First-principles data

Task: estimate the a learned potential result for amorphous Ge20Si20Ga15S45.
Answer: ρ 2.980 g/cc, number density 39.86 atoms/nm³ and average coordination 3.183

Q: What does DFT-r2SCAN give for a-Fe-Ni-B-Co (28 at.% Ni, 27 at.% B and 6 at.% Co, balance Fe) (remark: a learned potential made the glass)?
A: The ρ is 7.626 g/cc, the mean coordination number ⟨r⟩ is 12.0, the average nearest-neighbor bond length is 2.391 Å and the formation energy relative to the pure elements is -0.0469 eV/atom.

Task: estimate the r²SCAN with HSE06's shift result for melt-quenched amorphous silicon aluminum oxide (Si₀.₇₈Al₀.₂₂O₁.₈₉) (remark: a learned potential made the glass).
Answer: theoretical Tauc bandgap E_g 6.90 eV and optical constant n at 633 nm 1.499

Q: What does r²SCAN with HSE06's shift give for melt-quenched amorphous PTe₃Se₆ (remark: a learned potential made the glass; this method failed a lab check: Tauc gap, between like materials)?
A: The theoretical Tauc bandgap E_g is 0.915 eV.

Q: What does r²SCAN+rVV10 give for amorphous Ge25In11Si5Se59 (remark: a learned potential made the glass)?
A: The ρ is 4.693 g/cc, the Young's modulus (Y) is 25.6 GPa, the mean coordination number ⟨r⟩ is 3.03, the average nearest-neighbor bond length is 2.517 Å and the formation energy relative to the pure elements is -0.314 eV/atom.

Task: estimate the r²SCAN+rVV10 result for melt-quenched amorphous Te-Ga-Se-Ge (27 at.% Ga, 21 at.% Se and 5 at.% Ge, balance Te) (remark: a learned potential made the glass).
Answer: ρ 5.159 g/cc, Young's modulus (Y) 23.9 GPa, mean coordination number ⟨r⟩ 2.94, average nearest-neighbor bond length 2.600 Å and formation energy relative to the pure elements -0.269 eV/atom

Task: estimate the r²SCAN+rVV10 result for melt-quenched amorphous BC₃ (density 3.347 g/cm³) (remark: a learned potential made the glass).
Answer: Young's modulus (Y) 777 GPa, mean coordination number ⟨r⟩ 4.24, average nearest-neighbor bond length 1.558 Å, formation energy relative to the pure elements 0.591 eV/atom and pressure 42 GPa

Q: What does r²SCAN+rVV10 give for melt-quenched amorphous Sb-Se-As-Te (33 at.% Se, 15 at.% As and 12 at.% Te, balance Sb) (remark: a learned potential made the glass)?
A: The ρ is 5.491 g/cc, the Young's modulus (Y) is 22.6 GPa, the mean coordination number ⟨r⟩ is 2.71, the average nearest-neighbor bond length is 2.707 Å and the formation energy relative to the pure elements is -0.0605 eV/atom.

Q: What does r²SCAN+D3 give for amorphous Ge35As24S41 (remark: a learned potential made the glass)?
A: The energy of formation (E_form) is -0.111 eV/atom.

Q: What does a learned potential give for melt-quenched amorphous magnesium silicon aluminum titanium oxide (Mg₀.₃₆Si₀.₃Al₀.₂₉Ti₀.₀₅O₁.₄₉₅)?
A: The ρ is 2.739 g/cc, the number density is 80.19 atoms/nm³ and the average cation coordination number is 4.423.

Q: What does DFT-HSE06 give for melt-quenched amorphous silicon lanthanum oxide (Si₀.₈La₀.₂O₁.₉) (remark: a learned potential made the glass)?
A: The theoretical bandgap with tail states is 5.70 eV.

Task: estimate the DFT-r2SCAN result for melt-quenched amorphous silicon strontium magnesium oxide (Si₀.₇₇Sr₀.₁₄Mg₀.₀₉O₁.₇₇) (remark: a learned potential made the glass).
Answer: zero-frequency dielectric constant 5.54